Calculated properties

formula, case, method, remark, a_iso(²⁷Al) [MHz], ²⁷Al dipolar hyperfine coupling b (A∥ = a_iso + 2b) [MHz]
wurtzite aluminum nitride, "C_{N}–Mg_{Al} center, charge -1, spin 1/2, about C3v symmetry, nucleus: Al with 4 N at 1.90 to 1.93 Å, 2.82 Å from the atom with the most spin", HSE06, the isotropic part lacks core polarization, -3.31, 0.50
theta-alumina, "Vac_{O}–Vac_{O} center, charge +1, spin 1/2, on the O site with 3 Al at a mean 1.83 Å and the O site with 3 Al at a mean 1.79 Å, about C1 symmetry, nucleus: Al with 5 O at 1.83 to 1.96 Å, 3.23 Å from the atom with the most spin", HSE06, this charge is never the stable one; the isotropic part lacks core polarization, 31.3, 3.35